Simulation summary

r²SCAN+rVV10 run on five-coordinate site of ScF3(100), reaction Sc(SCH3)2* + F* → Sc vacancy + ScF(SCH3)2(g) at a top Sc atom (originally bonded to 5 F), 1.62 nm^2 surface supercell (remark: not checked against measurements; a state may be metastable; includes a rearrangement of the surface; the vacancy's form may be peculiar to r2SCAN+rVV10) finished: desorption energy of the etch product = 5.93 eV
B2GP-PLYP-D3(BJ)//ωB97X-D3(BJ) run on the gas-phase ion-pair formation e⁻ + BMe2(OPh) → BMe2⁺ + OPh⁻ + e⁻ (remark: not checked against measurements) finished: thermochemical threshold energy at 0 K = 8.80 eV
PBEsol on r²SCAN+rVV10 geometries run on freestanding (211)-oriented antipolar Pbca ZrO2 thin film with a thickness of 5 cation layers, indexed using lattice parameters 10.1, 5.3 and 5.1 Å, applied biaxial strain of +3%, nothing adsorbed (remark: not checked against measurements; it may have no barrier to the lower form; only metastable) finished: surface energy (mean of both faces, relative to the equally strained crystal) = 1.20 J/m2, energy relative to the bulk monoclinic (P21/c) phase without strain = 476.7 meV per cation, magnitude of the difference between its faces' vacuum levels = 0.00 eV
G0W0@ωB97X-D3(BJ)//ωB97X-D3(BJ) run on gaseous CoCl2(NCMe), name: (acetonitrile)dichlorocobalt (remark: not checked against measurements) finished: binding energy of occupied level 19 (counted from the highest, with levels of like energy grouped) = 16.7 eV, binding energy of occupied level 20 (counted from the highest, with levels of like energy grouped) = 17.2 eV, binding energy of occupied level 21 (counted from the highest, with levels of like energy grouped) = 17.6 eV, binding energy of occupied level 22 (counted from the highest, with levels of like energy grouped) = 19.0 eV, binding energy of occupied level 23 (counted from the highest, with levels of like energy grouped) = 19.1 eV, binding energy of occupied level 24 (counted from the highest, with levels of like energy grouped) = 23.5 eV
DFT (LDA) run on layered perovskite Sr4Ti3O10 (Ruddlesden-Popper type) with Zr occupying 2 of the Ti sites in every 2 formula units, most stable ordering found, fully relaxed to zero stress, space group P21/c, a ≤ b in the undistorted Ruddlesden-Popper cell (remark: not checked against measurements; the Ruddlesden-Popper cell can't hold tilts that may lower it) finished: lattice constant a = 3.903 Å, lattice constant b = 3.903 Å, lattice constant c = 28.242 Å, volume per formula unit = 215.15 Å³, mean bond angle at the anions that join octahedra = 167.9 degrees, largest deviation of a cell angle from 90° = 0.1 degrees
r²SCAN on r²SCAN+rVV10 geometries run on hydroxylated α-cristobalite SiO2(101) (single silanols, 4.9 OH/nm²), O atom (in C10H24N3O3W; bonded to O and C) of the adsorbed product of the step O-W(NtBu)2(NMe2)* + O3 → O-W(NtBu)2(NMeCH2-OOOH)* (earlier: W(NtBu)2(NMe2)2 binds at O-H and loses NMe2 as HNMe2), 0.61 nm⁻² coverage (remark: the product may have lower forms; less sure, as electrons probably drifted into a level that the hole pulls down) finished: Bader charge of O (with the core hole, counting its charge) = -0.29 e, adsorbate's gain of Bader electrons with the core hole (which overstates the charge transfer) = 0.12
PBEsol ΔSCF on r²SCAN+rVV10 geometries run on bare W(110), C atom (bonded to H, 2 C and Ru; one of 4 alike) of intact adsorbed Ru(EtCp)2, coverage 0.88 per nm² (remark: its lab check passed, but had no case like this; partly dissociated, with a bond stretched by over 18%; a charge-transfer final state, so the main line may lie higher) finished: core-level C 1s binding energy (from the Fermi level, calibrated to one measured line) = 284.68 eV
r²SCAN ΔSCF on r²SCAN+rVV10 geometries run on (0001) surface of β-Si3N4 with NH2 and NH coverages of 6.0 and 6.0 nm⁻², O atom (in a molecule with no bond to the surface; bonded to H and C; accepting an H bond from N, donating an H bond to N) of intact adsorbed EtCOOH, 0.67 nm⁻² coverage (remark: its lab check passed, but had no case like this) finished: core-level O 1s binding energy (from the vacuum level of the adsorbate-free surface, calibrated to one measured line) = 536.69 eV
harmonic transition-state theory on r²SCAN+rVV10//rev-vdW-DF2 run on dissociation of adsorbed BH3 into BH2* and H* on Ru(0001) bearing 1.3 hexafluoroacetylacetonate per nm², 1.59 nm² cell, hfac: hexafluoroacetylacetonate (remark: the same calculation in rev-vdW-DF2 missed its lab check on clean surfaces' barriers; any barrier to entering the layer is left out) finished: log10 of the reaction probability per collision from the gas (300 °C, if the layer doesn't block it) = 0.0
DFT (r2SCAN) run on diamond-cubic Ge (Fd-3m), C on Ge's site next to N on Ge's site, at the measured lattice, charge -3, C1 symmetry, local vibrational mode: the 5th highest of 5 finished: isotope shift of the harmonic wavenumber (¹⁵N in place of ¹⁴N at the defect's N) = -5.1 cm-1, isotope shift of the harmonic wavenumber (¹³C in place of ¹²C at the defect's C) = -1.1 cm-1
HISS run on cubic InP (F-43m), P_i, total spin moment of 0 μB in the +1 charge state and 1 μB in the 0 charge state (remark: a lower electronic state was found; one vibration describes it poorly; such values missed their lab check) finished: Huang Rhys factor (charge +1, from the geometry of charge 0) = 57, effective phonon energy (charge +1, along the +1/0 configuration coordinate) = 15 meV, effective phonon energy (charge 0, along the +1/0 configuration coordinate) = 13 meV
rev-vdW-DF2 run on amorphous InGaZnO4 with 6.9 OH/nm², band of the In-O stretch of O bonded to Ga, In and Sn (mixed with the Sn-O stretch of O bonded to Ga, In and Sn; one mode per cell) at the reacting site before the step O-SnMe3* + H2O → O-SnMe2(OH)* + CH4 (earlier: SnMe4 binds at O-H and loses Me as CH4), supercell cross-section 1.2 nm² (remark: not checked against measurements; one small patch, and a learned potential made the glass) finished: infrared intensity (per cell, field normal to the surface) = 3.0 km/mol
r²SCAN+rVV10 run on clean monoclinic HfO2(-111) surface, band of the symmetric Mo-F stretch of F bonded to Mo (one mode per cell) at the reacting site after the step MoF6 → MoF5* + F*, supercell cross-section 1.3 nm² (remark: not checked against measurements; other bonds also changed, which the equation doesn't show; the product may have lower forms) finished: infrared intensity (per cell, field normal to the surface) = 68 km/mol
ωB97M-V//ωB97X-D3(BJ) run on gas-phase oxidative addition TaHCp2 + Si2H6 → TaH(SiH3)2Cp2 (remark: this method missed its lab check on activation energies; spin-contaminated; strong spin-orbit coupling is left out) finished: activation enthalpy at 298 K (from separated reactants, singlet path) = 28.7 kJ/mol
HISS run on H_i near the SiO2/Si0.75Ge0.25(110) interface, Si0.75Ge0.25 coherently strained to Si, 9.5 Å deep in Si0.75Ge0.25 from interface 2, bonded to 2 Si in the +1 charge state and to 1 Si in the -1 state (remark: one site in one model; a metastable level in HSE06; the same calculation in HSE06 missed its lab check) finished: transition level above valence band of Si0.75Ge0.25 (+1/0) = 0.99 eV, transition level above valence band of Si0.75Ge0.25 (0/-1) = 0.48 eV
PW6B95-D3(BJ)//ωB97X-D3(BJ) run on gas-phase ligand exchange Ni(dmap)2 + SiH(CH3)3 → NiH(dmap) + Si(CH3)3(OCH(CH2N(CH3)2)(CH3)), dmap: 1-dimethylamino-2-propoxide (remark: not checked against measurements) finished: activation enthalpy at 298 K (from separated reactants, singlet path) = 69.8 kJ/mol
hybrid DFT (HSE06) run on interstitial O near the interface of amorphous SiO2 on amorphous InGaZnO4, 1.8 Å into the amorphous InGaZnO4 from interface 1, bonded to 1 In + 1 Si + 1 Zn at charge +2, bonded to 1 In + 1 Si + 1 Zn at charge -2 (remark: one site in one model; the defect moves or rebonds away from this site; its depth differs with its charge) finished: net spin moment (charge state +2) = 2 μB, length of the O atom's shortest bond, to Si (charge state +2) = 1.653 Å, intrinsic atomic orbital (IAO) charge of the O atom (charge state +2) = -0.99 e, largest Hirshfeld spin of one atom, on O (charge state +2) = 0.93 μB
r²SCAN+rVV10//rev-vdW-DF2 run on SiH2I2 on Si-terminated Mo3Si(110) with 3.0 preadsorbed CO per nm², cell cross-section 1.35 nm^2 (remark: the same calculation in rev-vdW-DF2 missed its lab check on clean surfaces; it may split as it lands) finished: adsorption energy (negative if bound) = -1.89 eV
r²SCAN on HSE06 geometries run on 4H-SiC (P63mc), Cl on C's site next to N on C's site, 4H polytype, charge +1, spin 1/2, on the hexagonal site of C and the hexagonal site of C, about C1 symmetry, nucleus: Si with 4 C at 1.88 to 1.90 Å and 1 Si at 2.64 Å, 2.64 Å from the atom with the most spin (remark: the isotropic part lacks core polarization) finished: isotropic ²⁹Si hyperfine coupling a = -19.1 MHz, axial ²⁹Si hyperfine coupling b (A∥ = a + 2b) = -1.37 MHz
DFT (r2SCAN) run on copper substituted for silicon at the coincidence interface joining the silicon-terminated (111) faces of CoSi2 and 3C-SiC, solute substitution for Si at a distance of 2.3 Å from the interface plane, one solute per 1.10 nm², 9:13 surface-cell coincidence, 13.9° rotation, strain on SiC 1.5% and 1.5% (remark: not checked against measurements; an idealized interface, with no sites tried inside the SiC) finished: segregation energy from a substitutional site in bulk CoSi2 (negative if bound) = -0.41 eV
hybrid DFT (HSE06) run on monoclinic Ga2O3, (Sn_Ga–Ca_Ga) defect complex, charge +1, spin 1/2, on the Ga site with 6 O at a mean 2.00 Å and the Ga site with 6 O at a mean 2.00 Å, about C1 symmetry, nucleus: Ga with 6 O at 1.93 to 2.06 Å, 2.06 Å from the atom with the most spin finished: quadrupole coupling eQVzz/h of ⁶⁹Ga = 14.5 MHz, field-gradient asymmetry η = 0.72, net spin on the atom (in its Voronoi cell) = -0.005 electrons, net s spin on the atom (in its PAW sphere) = -0.003 electrons, net p spin on the atom (in its PAW sphere) = -0.005 electrons
hybrid DFT (HSE06) run on corundum (Al2O3), Ag_i, global-minimum configuration found for each charge state (remark: the same atoms are lower as another defect; not checked against measurements) finished: transition level above valence band (+3/+2) = 1.02 eV, pressure coefficient of the transition level's height above the valence band (+3/+2) = -11 meV/GPa, pressure coefficient of the transition level's depth below the conduction band (+3/+2) = 62 meV/GPa
r²SCAN on HSE06 geometries run on Si2N2O (Cmc21), Mn_Si, charge -2, spin 5/2, about C1 symmetry, nucleus: Si with 3 N at 1.64 to 1.75 Å and 1 O at 1.65 Å, 3.01 Å from the atom with the most spin, mean of 2 alike (remark: the isotropic part lacks core polarization) finished: isotropic ²⁹Si hyperfine coupling a = -3.35 MHz, axial ²⁹Si hyperfine coupling b (A∥ = a + 2b) = -0.48 MHz
DFT (PBEsol) run on W substituting for Ru at the coincidence interface of RuAl(110) with Ti-terminated TiN(111), one solute atom per 1.64 nm², matched at 13:21 surface cells, rotated by 11.3°, TiN strained by 1.7% and -1.2% (remark: not checked against measurements; an idealized interface, with no sites tried inside the TiN) finished: segregation energy from a substitutional site in bulk RuAl (negative if bound) (most stable site) = -0.02 eV
BEEF-vdW on rev-vdW-DF2 geometries run on bare θ-TaN(0001), Ta termination, ordered monolayer of the phosphonic acid C8H19O3P (R-PO(OH)2 → RPO3H* + ½ H2, R = octyl), surface density 3.84 molecules per nm², 2 in each cell (remark: not checked against measurements; the uncoated surface has a lower, rebuilt form; a head's P has sunk onto the metal, so it's no plain phosphonate; a packing that reacted further is lower, so the layer may not last; a proton has passed between the heads, so the equation gives their average form) finished: reaction energy per molecule (from the uncoated surface and the gas, negative if favourable) = -3.22 eV
transition-state theory on r²SCAN+rVV10 with RPBE's prefactor run on a single Mg adatom at an A step (with a square microfacet) of Ni(111) (remark: this method missed its lab check on barriers; only a scale, as the barrier is under 3 kT) finished: rate per path of hopping along the step's foot (400 °C) = 2.4e+11 s⁻¹
r²SCAN on HSE06 geometries run on rutile GeO2 (P42/mnm), Ag_Ge, charge -1, spin 1, about D2h symmetry, nucleus: Ge with 6 O at 1.84 to 1.92 Å, 3.44 Å from the atom with the most spin, mean of 4 alike (remark: the isotropic part lacks core polarization) finished: isotropic ⁷³Ge hyperfine coupling a = 0.07 MHz, axial ⁷³Ge hyperfine coupling b (A∥ = a + 2b) = -0.12 MHz
r²SCAN+rVV10 run on a shorted capacitor of polar (Pca21) ZrO2 (111) between Ru(0001) electrodes, 8 cation planes thick, hcp Ru strained to fit the film, abrupt single-domain model, polarization counted from cubic fluorite (remark: not checked against measurements) finished: out-of-plane electric field in the film (negative if it opposes the polarization) = 1.3 MV/cm
hybrid DFT (HSE06) run on SiO2/Si(001), O atom (bonded to 2 Si at 1.64 to 1.65 Å with an angle of 153°; 3.9 Å from the defect's centre; 0.3 Å into the Si from the interface) at a Si dangling bond (backed by three Si, a model of the Pb1 centre) with added S (charge 0; spin moment 1 μB; 0.3 Å into the Si from the interface) in a stack (remark: one small model of the interface) finished: intrinsic-atomic-orbital (IAO) charge of O (ground state) = -0.90 e
r²SCAN-D4/SMD//B3LYP-D4 with no outer waters run on aqueous conversion of [Ce(C6H6NO6)(H2O)5] (distorted capped square antiprismatic, doublet, ligand bound by 1 amine N and 3 carboxyl O) to [Ce(C6H6NO6)(H2O)4] (dodecahedral, doublet, ligand bound by 1 amine N and 3 carboxyl O), balanced by liquid water; ligand, in any protonation state: nitrilotriacetate (remark: not checked against measurements; Ce's f orbital was held fixed, which can move it by several kJ/mol) finished: standard Gibbs energy change at 25 °C = 1.4 kJ/mol
HISS + one-dimensional multiphonon theory with HSE06 coupling run on bixbyite In2O3, N_O, total spin moment of 1 μB in the +2 charge state and 0 μB in the +1 charge state (remark: one charge is never the lowest (negative U); other routes probably dominate; such values missed their lab check badly, and real capture can be far faster) finished: direct multiphonon capture cross-section at 300 K (electron capture at charge +2) = 2.6e-16 cm²
PBEsol on r²SCAN geometries run on Ni_i in amorphous HfSiO4, q = -1, EF = Eg/2 above the VBM, average of the lowest-energy sites of all cells (remark: not checked against measurements; a learned potential made the glass) finished: solution energy (against bulk Ni) = 3.83 eV, solution energy (against a free Ni atom) = -1.63 eV